DFT results

According to r²SCAN+SOC, Hf5TaAg2 (P-4m2) (remark: doubtful: it includes the strain energy of another functional's geometry) has an energy of mixing from Ta3Ag and Hf3Ag in the Pm-3n structure of -4.010 meV/atom. According to r²SCAN+SOC, HfTa5Ag2 (P-4m2, No. 115) (remark: doubtful: it includes the strain energy of another functional's geometry) has an energy of mixing from Ta3Ag and Hf3Ag in the Pm-3n structure of -2.900 meV/atom.